First-principles data

Compound; Symmetry; Case; Method; net spin moment [Bohr magnetons per atom]
Gd2Pd4Si3Ge; Amm2; -; PBEsol; 1.41
monoclinic FePt3Ga; C2/c; (100) face, 4.4 Å film; HSE06; 0.83
WMn2Ga; Fm-3m; -; mBEEF; 1.24
trigonal Ru2CoNi3; P3m1; -; PBEsol+SOC; 0.48